DFT results

| Compound | Space group | Theory | Remark | Result |
|---|---|---|---|---|
| Bi<sub>4</sub>Ti<sub>9</sub>O<sub>18</sub> | P-1 | r2SCAN | - | heat of formation -2.82 eV/atom |
| Na<sub>2</sub>TaNbTe<sub>4</sub>(10-13) surface | P-6m2 | r²SCAN+rVV10 | may be polar | surface energy per unit area 0.65 J/m² |